DFT results

Y4GeS3 (Pm-3m) (spin-orbit: if heavy) was studied in r2SCAN, where its phonon-limited resistivity at 300 K along the most conductive direction (r2SCAN, with any spin-orbit correction) equals 25.95 μΩ·cm, its ratio of worst-direction to best-direction resistivity in r2SCAN, after any SOC correction equals 1.00, its phonon-limited resistivity at 77 K from the Ziman formula (r2SCAN, including any spin-orbit correction) equals 3.86 μΩ·cm, its temperature coefficient of the phonon-limited resistivity at 300 K (r2SCAN, with any spin-orbit correction) equals 0.366 % per K, its Drude relaxation time at 300 K equals 10.0 fs and its r2SCAN plasma frequency equals 4.35 eV. La2TiO5 (Pnma) was studied in G0W0 with spin-orbit coupling, where its calculated band gap equals 5.69 eV. Within r2SCAN+rVV10, AgZnGaTe3(103) (I-42d) is found to have a surface energy per unit area of 0.46 J/m^2. fcc Zn(331) was studied in r2SCAN, where its surface energy per unit area equals 0.72 J/m^2. When Zn (P63/mmc) is measured, the mean surface energy is 0.83 J/m² (at melting point). Within r2SCAN+rVV10, Mn3Pd7 (C2/m) is found to have an avg. imaginary dielectric constant from band-to-band transitions (800–2500 nm) of 46.7, a mean absorption cross section per unit volume of a small sphere in water at wavelengths from 700 to 1350 nm of 4.9 μm² per μm³ and a mean absorption cross section per unit volume of a small sphere in water at wavelengths from 400 to 700 nm of 13.4 μm² per μm³. Cu2CdSiSe4 (I-42m) (temperature: 600, bands: hse06, carriers: electrons, doping: 19) was studied in perturbation theory (r2SCAN), where its optical dielectric constant (AMSET input) equals 8.5. Within r2SCAN with independent particles and HSE06's gap, where absorption reaches 1 per μm, Mn2TeO6 (P4_2/mnm) (gap: HSE06, wavelength: 365, thickness: 500) is found to have an E(α = 1 μm⁻¹) of 2.37 eV. apatite-type Sr5V3O12Cl(0001) was studied in r2SCAN (remark: perhaps lowered by a distortion), where its surface energy per unit area equals 0.70 J/m^2. Within G0W0 from r2SCAN, NaCoAs (P4/nmm) is found to have a hot-electron lifetime at 2 eV (G0W0) of 2.0 fs, an inelastic mean free path of electrons at 2 eV from one-shot GW of 0.8 nm, an inelastic mean free path of electrons at 5 eV from one-shot GW of 1.09 nm, an inelastic lifetime τ of 2 eV holes in the G0W0 approximation of 2.7 fs and a hole λ_inel (2 eV, G₀W₀) of 0.2 nm. Sc4MgIn3 (Pmma) was studied in r2SCAN+rVV10, where its modulus of rigidity equals 41 GPa and its elastic modulus (E) equals 102 GPa. HfSnS3(001) (Pnma) was studied in r2SCAN+rVV10, where its ionization energy equals 5.70 eV. Within an independent-particle absorption spectrum (r2SCAN, shifted to HSE06's gap), In2Ti2O7 (C2/m) (gap: HSE06, wavelength: 589, thickness: 500) is found to have a calculated absorption onset relative to the band gap of 0.09 eV, an optical constant n at 589 nm of 2.02 and a 589 nm birefringence of 0.066.